First-principles data

- TaF5 adsorbed on Si-terminated TaSi2(10-12) precovered with 6.5 I per nm², 1.53 nm² cell: rev-vdW-DF2 (remark: the surface itself rearranges; an adsorbed state may be short-lived; the search may have missed a lower arrangement of the layer) longest Ta-F bond length within the adsorbate 1.91 Å